rhombohedral BiNaSSe (R3m) by PET-OMAD-S (machine-learned potential) → Hill shear modulus 23.86 GPa, VRH-averaged elastic modulus E 58.89 GPa, single-crystal elastic constant C11 74.16 GPa, single-crystal elastic constant C12 22.19 GPa, single-crystal elastic constant C13 21.82 GPa, single-crystal elastic constant C33 55.51 GPa
Hf2TaC3 (I4/mmm) by PET-OMAD-S (machine-learned potential) → Hill shear modulus 172.4 GPa, VRH-averaged elastic modulus E 422.2 GPa, single-crystal elastic constant C11 470.9 GPa, single-crystal elastic constant C12 203.1 GPa, single-crystal elastic constant C13 89.31 GPa, single-crystal elastic constant C33 592.7 GPa
rhombohedral Cd3BeTeSe3 (R3m) by MACE-MPA-0+D3(BJ) (machine-learned potential) → Hill shear modulus 16.30 GPa, VRH-averaged elastic modulus E 44.23 GPa, Γ-point frequency of the computational cell's topmost phonon branch 449.8 1/cm, ΔE_mix vs. P-43m BeCd3Se4 and P-43m BeCd3Te4 16.58 meV atom⁻¹, VRH Poisson's ratio 0.357, speed of sound (longitudinal, polycrystalline) 3.630 km/s
TiNbW2N4 (Amm2) by PET-OMAD-S (machine-learned potential) → Hill shear modulus 199.6 GPa, VRH-averaged elastic modulus E 496.1 GPa, VRH Poisson's ratio 0.243, speed of sound (longitudinal, polycrystalline) 7.094 km/s, aggregate shear-wave velocity V_S 4.136 km/s, θ_D^el 633.1 K
orthorhombic Al2Ga2Zn4CaLi (C222) by MACE-MPA-0 (machine-learned potential) → Hill shear modulus 23.50 GPa, VRH-averaged elastic modulus E 61.54 GPa, Γ-point frequency of the computational cell's topmost phonon branch 238.6 1/cm, VRH Poisson's ratio 0.309, speed of sound (longitudinal, polycrystalline) 4.377 km/s, aggregate shear-wave velocity V_S 2.299 km/s
orthorhombic CuIrBa2 (Amm2) by MACE-MPA-0 (machine-learned potential) → Hill shear modulus 17.77 GPa, VRH-averaged elastic modulus E 45.87 GPa, VRH Poisson's ratio 0.290, speed of sound (longitudinal, polycrystalline) 2.886 km/s, aggregate shear-wave velocity V_S 1.568 km/s, θ_D^el 166.8 K
rhombohedral Ir3Ca2As (R-3m) by SevenNet-l3i5 (machine-learned potential) → Hill shear modulus 42.12 GPa, VRH-averaged elastic modulus E 112.3 GPa, single-crystal elastic constant C11 213.1 GPa, single-crystal elastic constant C12 106.7 GPa, single-crystal elastic constant C13 55.58 GPa, single-crystal elastic constant C33 171.3 GPa
tetragonal Hg2CdSeTe2 (I-4m2) by PBEsol+SOC → Hill shear modulus 13.96 GPa, VRH-averaged elastic modulus E 37.94 GPa, single-crystal elastic constant C11 69.72 GPa, single-crystal elastic constant C12 26.88 GPa, single-crystal elastic constant C13 39.22 GPa, single-crystal elastic constant C33 54.34 GPa